Relaxed structures from a DFT study of these cases:
- an O vacancy with added S near the interface of amorphous HfO2 on amorphous InGaZnO4
- an O vacancy near the interface of amorphous HfO2 on amorphous InGaZnO4

They can include metastable forms and reference structures, such as a clean host or a free molecule. Learned potentials proposed many of the starting structures, and made any amorphous part.

A periodic cell (Ga20Hf40In20O159SZn20), relaxed in r2SCAN:
260
Lattice="11 0 0 0 11 0 0 0 26.3517" pbc="T T T"
O 7.865 1.031 0.047
O 6.054 8.401 0.12
In 1.721 9.297 0.25
O 5.174 0.079 0.477
O 4.354 5.708 0.481
Ga 0.871 4.328 0.731
O 3.436 8.259 0.709
In 9.516 2.162 0.873
O 10.392 5.604 0.935
Zn 5.242 2.014 0.995
O 0.202 7.967 1.127
O 7.63 9.778 1.54
Zn 6.977 7.487 1.599
O 7.183 5.415 1.693
In 4.846 9.564 1.838
In 1.887 1.037 1.915
In 9.697 9.57 1.862
O 0.745 10.293 1.863
O 0.758 2.837 1.998
O 1.84 5.355 2.009
Zn 7.269 0.598 2.063
O 3.664 2.149 2.201
Ga 8.987 5.514 2.269
In 3.625 6.604 2.26
O 8.784 7.459 2.314
O 6.628 2.424 2.353
Ga 0.634 6.757 2.47
O 9.258 0.863 2.639
O 9.226 3.663 2.651
O 5.369 7.746 2.8
Zn 2.947 3.762 2.914
Zn 6.177 4.209 2.895
O 3.204 10.438 2.851
O 1.959 7.818 3.151
O 5.851 10.865 3.404
O 4.501 4.875 3.483
Ga 1.606 9.614 3.585
Zn 4.233 0.937 3.718
O 10.453 5.935 3.668
Zn 8.139 2.457 3.84
In 0.108 3.852 3.793
O 10.331 9.311 3.933
O 1.23 0.633 4.098
O 7.672 6.007 4.532
In 9.131 7.622 4.526
In 10.195 0.402 4.588
O 1.994 4.002 4.606
In 5.803 7.207 4.772
O 3.683 6.835 4.949
Ga 6.845 10.4 4.851
O 6.773 3.29 5.023
O 7.303 8.674 5.005
O 8.171 0.705 5.227
O 10.206 2.649 5.203
O 3.745 1.748 5.39
O 2.063 9.445 5.445
In 3.651 4.819 5.563
Ga 7.27 4.826 5.886
In 2.026 0.648 6.089
Zn 5.431 2.183 6.061
Ga 3.004 8.023 6.13
O 5.978 0.11 6.335
O 5.646 5.619 6.328
O 9.928 7.547 6.479
O 10.968 10.767 6.489
O 4.763 8.487 6.717
Zn 0.403 8.823 6.767
Ga 10.646 3.08 6.943
Ga 7.738 1.009 7.084
O 0.081 4.792 7.437
O 8.346 4.922 7.385
O 1.831 7.449 7.407
Ga 4.88 10.161 7.477
O 1.011 1.952 7.61
O 3.284 4.519 7.588
Ga 9.772 6.126 7.585
O 6.464 2.284 7.695
Zn 5.565 6.981 7.733
O 3.147 10.751 7.704
O 9.196 2.195 7.758
Zn 1.745 5.634 8.106
O 8.457 10.621 8.065
In 10.407 0.414 8.422
O 7.208 7.292 8.685
O 0.606 9.562 8.829
In 7.813 3.496 8.914
O 5.746 10.437 9.054
Zn 2.021 2.306 9.18
Ga 4.204 4.558 9.267
O 4.518 6.463 9.264
O 10.27 6.707 9.324
In 7.566 9.215 9.259
Ga 2.381 10.03 9.255
Zn 5.503 1.428 9.44
O 3.936 2.709 9.568
O 6.107 4.499 10.015
O 3.646 8.928 9.987
O 2.406 5.423 10.123
Ga 10.908 8.366 10.07
O 7.193 1.978 10.249
O 2.168 0.501 10.287
O 10.136 0.951 10.38
Ga 3.159 7.169 10.541
O 9.033 3.999 10.58
In 6.337 6.617 10.554
O 9.281 9.063 10.596
Ga 9.634 5.724 10.768
O 1.349 2.797 10.961
O 1.4 7.926 11.073
O 6.486 8.787 11.085
Ga 4.929 9.883 11.075
O 5.066 0.712 11.305
In 8.361 0.692 11.329
Zn 0.667 0.625 11.563
In 3.397 1.875 11.593
O 8.191 6.467 11.615
Zn 6.783 3.367 11.679
Ga 1.699 4.452 11.657
O 10.992 5.265 11.917
O 4.551 6.775 11.885
O 3.475 3.949 12.193
In 9.884 3.28 12.46
In 8.584 8.469 12.542
O 0.283 9.957 12.552
O 7.957 2.211 12.841
O 4.234 9.457 12.753
Ga 4.477 5.258 12.892
Ga 1.074 8.345 12.962
O 8.044 10.525 12.969
O 6.214 4.565 13.133
O 10.738 1.548 13.159
O 2.607 1.031 13.317
O 2.019 6.7 13.438
O 10.394 7.524 13.389
Zn 5.526 8.289 13.443
O 1.095 3.925 13.601
Zn 7.759 5.816 13.717
O 7.218 7.638 13.84
Zn 10.266 10.713 13.941
O 9.346 4.644 14.011
Hf 0.216 5.768 14.15
Zn 3.326 10.361 14.151
Hf 7.391 0.98 14.535
Hf 1.372 2.111 14.459
O 4.286 5.515 14.732
O 1.894 8.877 14.723
O 5.614 2.22 14.819
Hf 5.671 4.163 15.342
Hf 3.032 7.152 15.253
O 4.72 8.292 15.276
O 8.931 10.867 15.344
O 0.638 0.325 15.5
O 8.326 2.364 15.699
O 6.074 10.873 15.659
O 2.768 2.605 15.846
O 7.271 5.252 15.816
O 1.645 5.708 15.808
O 10.952 2.775 15.873
O 10.189 6.019 15.946
O 3.351 10.8 16.057
Hf 9.265 4.211 16.195
Hf 9.926 1.134 16.548
Hf 4.556 1.366 16.455
Hf 5.855 9.105 16.74
Hf 1.384 9.769 16.673
O 7.618 8.178 16.811
O 5.088 3.629 17.097
O 2.491 7.84 17.13
O 10.905 8.273 17.086
Hf 1.79 3.311 17.529
Hf 0.657 6.412 17.462
O 10.959 4.323 17.618
O 5.249 7.37 17.744
Hf 7.109 6.324 17.757
O 10.522 10.624 17.797
O 5.805 1.272 18.022
O 8.442 4.651 17.955
Hf 9.169 8.856 18.07
O 9.323 2.002 18.271
O 3.38 2.111 18.285
O 2.278 10.207 18.356
O 8.002 10.444 18.523
O 2.168 5.106 18.562
O 5.147 9.788 18.569
O 0.957 1.999 18.73
O 8.342 7.229 19.045
Hf 3.593 8.43 19.004
Hf 5.144 2.957 19.139
Hf 9.914 3.762 19.308
O 10.644 6.044 19.338
Hf 9.702 0.429 19.638
S 5.954 5.276 19.615
O 1.671 7.716 19.642
Hf 2.527 0.767 19.704
Hf 6.343 0.149 19.773
O 10.046 8.999 19.925
O 6.826 2.29 20.136
O 4.532 1.17 20.37
Hf 1.429 5.73 20.384
O 0.537 0.142 20.632
O 8.73 4.717 20.611
O 2.98 9.85 20.615
O 9.721 2.171 20.746
O 4.218 7.547 20.69
O 0.488 3.998 20.751
O 8.16 0.084 20.918
O 4.215 3.728 20.865
Hf 9.29 6.658 20.907
Hf 0.834 9.081 21.015
O 2.276 1.946 21.405
O 5.99 9.876 21.463
Hf 7.417 3.513 21.631
O 0.177 7.018 21.73
Hf 4.607 5.69 21.771
O 7.88 7.784 21.798
Hf 0.393 2.197 21.874
O 2.516 5.883 22.055
Hf 4.17 9.183 22.268
Hf 4.107 2.272 22.356
O 6.5 5.147 22.409
Hf 7.921 9.721 22.387
O 2.08 8.658 22.62
O 10.067 9.494 22.585
O 4.016 0.166 22.852
O 6.135 2.353 22.856
O 9.009 5.738 22.894
O 5.073 7.357 23.121
O 8.639 2.956 23.176
O 4.117 4.242 23.288
O 0.608 0.779 23.463
O 0.378 3.355 23.528
Hf 1.504 6.954 23.497
Hf 7.268 6.7 23.576
O 8.519 0.118 23.995
O 7.285 8.731 24.119
O 3.236 2.053 24.318
Hf 9.682 4.389 24.306
Hf 10.393 10.39 24.37
Hf 7.31 1.961 24.532
O 3.943 9.228 24.537
O 6.111 0.274 24.57
O 0.084 5.991 24.634
O 2.936 6.333 24.732
Hf 4.111 0.2 24.888
O 5.891 5.844 24.934
O 0.605 8.597 24.898
Hf 1.189 2.037 25.017
Hf 4.006 4.335 25.252
O 8.468 6.295 25.311
Hf 4.57 7.398 25.364
O 8.255 3.546 25.59
O 5.573 3.051 25.733
Hf 7.269 10.01 25.794
O 10.774 0.796 25.924
O 10.741 3.351 25.93
Hf 10.135 7.245 25.89
O 9.295 9.236 25.91
O 2.263 3.652 26.039
O 2.365 0.352 26.133
Zn 6.914 4.816 26.23

A periodic cell (Ga20Hf40In20O159SZn20), relaxed in r2SCAN:
260
Lattice="11 0 0 0 11 0 0 0 26.3517" pbc="T T T"
O 7.856 1.022 0.059
O 6.049 8.378 0.119
In 1.721 9.284 0.254
O 5.177 0.065 0.476
O 4.364 5.691 0.462
Ga 0.857 4.33 0.734
O 3.437 8.245 0.702
In 9.499 2.163 0.888
O 10.369 5.591 0.925
Zn 5.242 2.006 1.001
O 0.204 7.953 1.134
O 7.616 9.765 1.547
Zn 6.981 7.492 1.609
O 7.18 5.415 1.706
In 4.843 9.553 1.839
In 1.88 1.032 1.91
In 9.692 9.567 1.871
O 0.745 10.283 1.863
O 0.766 2.841 2.004
O 1.837 5.359 2.002
Zn 7.264 0.585 2.074
O 3.661 2.143 2.192
In 3.635 6.588 2.247
Ga 8.985 5.51 2.279
O 8.79 7.457 2.312
O 6.63 2.413 2.354
Ga 0.646 6.761 2.484
O 9.258 0.851 2.645
O 9.226 3.657 2.661
O 5.369 7.738 2.799
O 3.206 10.438 2.842
Zn 2.94 3.754 2.908
Zn 6.186 4.196 2.913
O 1.976 7.818 3.153
O 5.849 10.855 3.415
O 4.5 4.862 3.472
Ga 1.617 9.612 3.586
Zn 4.236 0.937 3.712
O 10.459 5.932 3.668
Zn 8.145 2.443 3.849
In 0.11 3.848 3.8
O 10.336 9.306 3.937
O 1.237 0.629 4.095
O 7.689 6 4.526
In 9.141 7.618 4.533
In 10.205 0.395 4.596
O 1.997 4.001 4.603
In 5.813 7.201 4.77
O 3.696 6.825 4.947
Ga 6.847 10.394 4.861
O 6.779 3.292 5.016
O 7.312 8.669 5.003
O 8.179 0.699 5.232
O 10.22 2.639 5.21
O 3.76 1.756 5.383
O 2.082 9.444 5.442
In 3.664 4.808 5.554
Ga 7.29 4.822 5.886
In 2.042 0.649 6.083
Zn 5.445 2.178 6.069
Ga 3.019 8.017 6.123
O 5.991 0.104 6.349
O 5.667 5.617 6.32
O 9.941 7.543 6.482
O 10.985 10.759 6.491
O 4.78 8.482 6.71
Zn 0.418 8.815 6.773
Ga 10.67 3.076 6.948
Ga 7.758 1.002 7.093
O 0.101 4.789 7.439
O 8.375 4.913 7.379
O 1.845 7.442 7.397
Ga 4.889 10.149 7.484
O 1.034 1.945 7.613
O 3.305 4.504 7.575
Ga 9.793 6.126 7.595
O 6.493 2.287 7.691
Zn 5.594 6.982 7.725
O 3.162 10.762 7.694
O 9.223 2.183 7.759
Zn 1.771 5.625 8.099
O 8.478 10.615 8.075
In 10.431 0.409 8.425
O 7.25 7.281 8.667
O 0.615 9.551 8.834
In 7.86 3.495 8.919
O 5.77 10.434 9.056
Zn 2.058 2.276 9.181
Ga 2.391 10.014 9.232
Ga 4.23 4.541 9.254
O 4.567 6.431 9.252
O 10.308 6.713 9.331
In 7.608 9.196 9.267
Zn 5.548 1.448 9.429
O 3.964 2.697 9.557
O 3.684 8.892 9.863
O 6.154 4.471 10.006
O 2.441 5.415 10.1
Ga 10.947 8.364 10.104
O 7.255 1.962 10.236
O 2.218 0.474 10.292
O 10.183 0.93 10.39
In 6.388 6.582 10.533
Ga 3.196 7.17 10.513
O 9.12 3.991 10.557
O 9.312 9.056 10.623
Ga 9.701 5.717 10.778
O 1.38 2.767 10.963
Ga 4.944 9.9 10.969
O 1.456 7.925 11.085
O 6.491 8.766 11.063
O 5.133 0.725 11.288
In 8.401 0.664 11.325
Zn 0.716 0.604 11.57
In 3.442 1.842 11.606
Ga 1.749 4.428 11.632
O 8.239 6.449 11.61
Zn 6.795 3.32 11.682
O 0.072 5.266 11.915
O 4.591 6.76 11.855
O 3.523 3.934 12.145
In 9.94 3.26 12.439
In 8.623 8.443 12.576
O 4.144 9.45 12.578
O 0.355 9.949 12.576
O 8.007 2.191 12.828
Ga 4.492 5.25 12.873
Ga 1.161 8.342 12.997
O 8.091 10.505 12.974
O 6.233 4.548 13.1
O 10.797 1.542 13.168
Zn 5.487 8.26 13.237
O 2.692 1.017 13.354
O 10.456 7.512 13.368
O 2.115 6.716 13.499
O 1.174 3.919 13.608
Zn 7.787 5.8 13.674
O 7.172 7.623 13.797
Zn 10.312 10.704 13.946
O 9.424 4.639 13.972
Hf 0.31 5.772 14.142
Zn 3.424 10.269 14.158
Hf 7.432 0.96 14.525
Hf 1.437 2.1 14.461
O 4.312 5.497 14.7
O 5.66 2.218 14.781
O 1.887 8.838 14.805
O 4.597 8.543 15.014
Hf 5.711 4.163 15.313
Hf 3.163 7.144 15.366
O 8.976 10.862 15.351
O 0.659 0.329 15.516
O 6.101 10.867 15.634
O 8.381 2.35 15.678
O 7.369 5.194 15.701
O 2.807 2.627 15.862
O 0.018 2.779 15.891
O 1.699 5.715 15.866
O 10.228 6.041 15.907
Hf 9.313 4.205 16.13
O 3.351 10.829 16.064
Hf 4.591 1.368 16.425
Hf 9.955 1.144 16.554
Hf 5.814 9.01 16.599
Hf 1.412 9.789 16.662
O 7.663 8.252 16.8
O 5.371 7.036 16.918
O 5.184 3.538 17.06
O 10.916 8.311 17.121
O 2.566 7.917 17.216
Hf 1.782 3.369 17.512
Hf 0.629 6.43 17.453
O 10.939 4.36 17.602
Hf 7.159 6.31 17.61
O 10.495 10.663 17.847
O 8.438 4.647 17.875
O 5.715 1.173 18.063
Hf 9.154 8.897 18.086
O 9.308 2.035 18.265
O 3.354 2.214 18.33
O 2.258 10.324 18.377
O 5.175 9.516 18.489
O 2.111 5.157 18.588
O 7.986 10.488 18.583
O 0.928 2.088 18.755
O 8.299 7.254 19.015
Hf 5.147 2.988 19.128
Hf 3.384 8.623 19.142
Hf 9.871 3.808 19.277
O 10.592 6.069 19.318
S 5.707 5.45 19.392
Hf 9.619 0.496 19.652
Hf 2.463 0.887 19.721
O 1.552 7.791 19.712
Hf 6.307 0.12 19.784
O 9.971 9.011 19.978
O 6.815 2.326 20.126
O 4.5 1.177 20.384
Hf 1.364 5.779 20.398
O 8.6 4.76 20.507
O 0.446 0.221 20.662
O 4.137 7.646 20.741
O 2.889 9.949 20.671
O 9.615 2.257 20.77
O 0.403 4.053 20.774
O 4.257 3.739 20.855
Hf 9.227 6.668 20.854
O 8.097 0.132 20.971
Hf 0.691 9.15 21.116
O 2.232 2.025 21.441
O 5.953 9.866 21.471
Hf 7.494 3.465 21.66
Hf 4.597 5.702 21.717
O 0.102 7.017 21.761
O 7.869 7.79 21.814
Hf 0.329 2.249 21.888
O 2.494 5.891 22.041
Hf 4.107 2.287 22.35
O 6.489 5.141 22.298
Hf 4.128 9.181 22.308
Hf 7.883 9.725 22.409
O 2.038 8.664 22.645
O 10.065 9.512 22.6
O 3.993 0.184 22.867
O 6.141 2.368 22.863
O 8.952 5.642 22.86
O 5.068 7.344 23.12
O 8.661 2.896 23.234
O 4.11 4.258 23.26
O 0.568 0.804 23.469
O 0.373 3.384 23.547
Hf 7.243 6.668 23.547
Hf 1.481 6.942 23.491
O 8.5 0.086 24.023
O 7.265 8.708 24.125
O 3.241 2.083 24.333
Hf 9.656 4.402 24.339
Hf 10.377 10.403 24.409
O 3.944 9.228 24.539
O 6.102 0.266 24.566
Hf 7.285 1.964 24.566
O 0.061 5.995 24.638
O 2.922 6.333 24.728
Hf 4.103 0.21 24.894
O 5.88 5.805 24.903
O 0.58 8.6 24.913
Hf 1.178 2.047 25.016
Hf 3.993 4.314 25.224
O 8.463 6.287 25.279
Hf 4.568 7.379 25.353
O 8.228 3.555 25.621
O 5.561 3.027 25.725
Hf 7.251 9.997 25.798
O 10.771 0.792 25.942
O 10.725 3.336 25.942
Hf 10.119 7.245 25.902
O 9.279 9.23 25.93
O 2.243 3.667 26.031
O 2.357 0.349 26.127
Zn 6.886 4.828 26.247

A periodic cell (Ga20Hf40In20O159SZn20, charge +1, net moment 1 μB), relaxed in r2SCAN:
260
Lattice="11 0 0 0 11 0 0 0 26.3517" pbc="T T T"
O 7.91 1.036 0.061
O 6.066 8.401 0.124
In 1.719 9.282 0.288
O 5.159 0.111 0.521
O 4.409 5.71 0.461
Ga 0.837 4.329 0.735
O 3.455 8.252 0.703
In 9.554 2.135 0.945
O 10.335 5.571 0.875
Zn 5.231 2.057 1.039
O 0.197 7.939 1.139
O 7.631 9.784 1.526
Zn 6.975 7.497 1.624
O 7.176 5.427 1.683
In 1.873 1.035 1.942
In 4.848 9.572 1.863
In 9.689 9.554 1.892
O 0.736 10.281 1.877
O 0.723 2.83 1.998
O 1.831 5.367 1.986
Zn 7.263 0.599 2.067
O 3.642 2.159 2.216
Ga 8.983 5.507 2.251
In 3.643 6.591 2.256
O 8.784 7.46 2.313
O 6.631 2.424 2.374
Ga 0.657 6.77 2.503
O 9.257 0.832 2.666
O 9.212 3.657 2.669
O 5.367 7.75 2.806
Zn 2.94 3.773 2.924
Zn 6.202 4.219 2.93
O 3.197 10.444 2.857
O 1.989 7.832 3.142
O 5.848 10.866 3.413
O 4.5 4.882 3.472
O 10.451 5.93 3.647
Ga 1.607 9.617 3.606
Zn 4.23 0.942 3.731
In 0.092 3.848 3.811
Zn 8.134 2.45 3.882
O 10.338 9.292 3.95
O 1.22 0.633 4.107
O 7.66 6.002 4.53
In 9.123 7.61 4.535
In 10.187 0.386 4.614
O 1.983 4.026 4.599
In 5.793 7.215 4.787
Ga 6.834 10.401 4.868
O 6.751 3.3 5.028
O 3.676 6.835 4.954
O 7.3 8.675 4.999
O 8.159 0.709 5.238
O 10.19 2.643 5.214
O 3.731 1.761 5.394
O 2.065 9.447 5.454
In 3.646 4.821 5.569
Ga 7.262 4.829 5.897
In 2.02 0.65 6.102
Zn 5.414 2.187 6.082
Ga 3.001 8.022 6.14
O 5.964 0.109 6.348
O 5.639 5.623 6.33
O 9.922 7.537 6.481
O 10.964 10.758 6.5
O 4.762 8.487 6.72
Zn 0.394 8.814 6.783
Ga 10.63 3.079 6.957
Ga 7.724 1.005 7.101
O 0.073 4.791 7.439
O 8.341 4.913 7.39
O 1.825 7.449 7.412
Ga 4.87 10.157 7.493
O 0.998 1.948 7.615
O 3.277 4.513 7.587
Ga 9.761 6.123 7.596
O 6.454 2.284 7.705
Zn 5.559 6.982 7.739
O 3.139 10.754 7.711
O 9.184 2.188 7.765
Zn 1.738 5.63 8.107
O 8.446 10.611 8.068
In 10.393 0.412 8.428
O 7.213 7.28 8.679
O 0.588 9.563 8.836
In 7.808 3.493 8.927
O 5.741 10.435 9.069
Zn 2.013 2.3 9.182
Ga 4.196 4.548 9.27
O 4.523 6.448 9.267
O 10.264 6.715 9.328
In 7.564 9.201 9.265
Ga 2.365 10.02 9.255
Zn 5.497 1.437 9.447
O 3.923 2.701 9.569
O 3.647 8.915 9.947
O 6.104 4.479 10.025
O 2.405 5.423 10.113
Ga 10.896 8.371 10.085
O 2.167 0.491 10.294
O 7.197 1.968 10.258
O 10.118 0.949 10.387
In 6.341 6.593 10.543
Ga 3.159 7.169 10.534
O 9.07 3.993 10.555
O 9.265 9.059 10.614
Ga 9.648 5.72 10.77
O 1.327 2.794 10.958
Ga 4.921 9.89 11.037
O 1.404 7.933 11.066
O 6.466 8.764 11.083
O 5.069 0.718 11.312
In 8.346 0.659 11.334
Zn 0.66 0.606 11.551
In 3.384 1.858 11.603
Ga 1.707 4.447 11.641
O 8.191 6.445 11.616
Zn 6.75 3.311 11.701
O 0.016 5.271 11.91
O 4.556 6.761 11.886
O 3.477 3.939 12.166
In 9.907 3.241 12.405
O 0.273 9.948 12.543
In 8.563 8.448 12.563
O 4.187 9.45 12.694
O 7.96 2.178 12.855
Ga 4.469 5.239 12.889
Ga 1.077 8.349 12.955
O 8.006 10.495 12.97
O 10.767 1.531 13.134
O 6.192 4.52 13.14
Zn 5.49 8.245 13.337
O 2.623 1.041 13.351
O 2.034 6.717 13.428
O 10.391 7.518 13.371
O 1.125 3.929 13.608
Zn 7.755 5.772 13.654
O 7.174 7.596 13.837
Zn 10.267 10.714 13.932
O 9.372 4.614 13.953
Hf 0.221 5.771 14.117
Zn 3.336 10.337 14.136
Hf 7.355 0.94 14.535
Hf 1.366 2.118 14.473
O 4.276 5.507 14.726
O 1.869 8.879 14.736
O 5.578 2.209 14.837
Hf 3.037 7.166 15.24
O 4.665 8.365 15.174
O 8.91 10.828 15.329
Hf 5.658 4.161 15.355
O 0.608 0.316 15.5
O 8.241 2.301 15.747
O 10.817 2.706 15.748
O 7.343 5.157 15.718
O 6.049 10.829 15.678
O 1.638 5.757 15.788
O 2.739 2.622 15.897
O 10.154 6.009 15.918
O 3.306 10.818 16.048
Hf 9.293 4.126 16.093
Hf 9.876 1.099 16.54
Hf 4.554 1.329 16.462
Hf 5.872 8.975 16.664
Hf 1.396 9.812 16.664
O 7.753 8.263 16.768
O 5.111 3.581 17.128
O 10.925 8.296 17.067
O 2.55 7.91 17.155
O 5.521 7.01 17.271
Hf 0.599 6.394 17.41
O 0.049 4.274 17.511
Hf 7.373 6.326 17.548
Hf 1.928 3.391 17.62
O 10.564 10.664 17.831
O 8.554 4.612 17.875
O 5.776 1.165 18.063
Hf 9.227 8.936 18.072
O 9.401 2.008 18.295
O 3.426 2.089 18.331
O 2.276 10.3 18.382
O 2.201 5.199 18.514
O 5.181 9.505 18.531
O 8.024 10.517 18.544
O 1.024 2.167 18.893
O 8.493 7.254 18.994
Hf 3.367 8.505 19.037
Hf 5.228 2.928 19.137
Hf 10.048 3.777 19.259
O 10.714 6.003 19.303
S 6.034 5.458 19.469
O 1.433 7.921 19.634
Hf 9.684 0.474 19.693
Hf 6.343 0.065 19.766
Hf 2.538 0.822 19.754
O 9.969 9.199 19.979
O 6.892 2.363 20.134
O 3.697 6.915 20.262
O 4.593 1.159 20.408
O 8.667 4.703 20.437
Hf 1.583 5.933 20.364
O 3.087 9.829 20.642
O 0.563 0.218 20.665
O 9.712 2.26 20.804
O 4.28 3.732 20.793
O 0.55 4.123 20.773
Hf 9.332 6.565 20.843
O 8.103 0.133 20.975
Hf 0.69 9.17 21.126
O 5.979 9.774 21.43
O 2.343 1.975 21.478
Hf 7.646 3.419 21.689
Hf 4.553 5.615 21.746
O 0.158 7.047 21.732
O 7.988 7.741 21.789
Hf 0.45 2.348 21.876
O 6.523 5.092 22.227
O 2.445 5.763 22.175
Hf 4.189 2.286 22.366
Hf 4.159 9.291 22.38
Hf 7.944 9.682 22.387
O 2.103 8.653 22.619
O 10.101 9.505 22.601
O 8.974 5.528 22.798
O 4.075 0.214 22.911
O 6.226 2.371 22.864
O 5.015 7.356 22.885
O 8.768 2.816 23.281
O 4.159 4.216 23.267
O 0.598 0.817 23.471
Hf 7.271 6.635 23.471
Hf 1.509 6.94 23.506
O 0.444 3.407 23.568
O 8.506 0.033 24.022
O 7.203 8.687 24.067
O 3.278 2.081 24.359
Hf 9.681 4.394 24.362
Hf 10.411 10.414 24.412
O 6.122 0.296 24.619
Hf 7.342 1.965 24.587
O 0.079 6.002 24.626
O 3.992 9.255 24.552
O 2.959 6.349 24.748
O 5.873 5.875 24.835
O 0.608 8.618 24.921
Hf 4.13 0.248 24.977
Hf 1.195 2.034 25.022
Hf 3.972 4.338 25.243
O 8.489 6.314 25.181
Hf 4.59 7.413 25.375
O 8.193 3.616 25.582
O 5.547 3.085 25.767
Hf 7.29 9.988 25.777
O 10.798 0.766 25.95
O 10.716 3.302 25.941
Hf 10.127 7.25 25.885
O 9.283 9.212 25.899
O 2.237 3.68 26.041
O 2.371 0.349 26.158
Zn 6.821 4.841 26.229
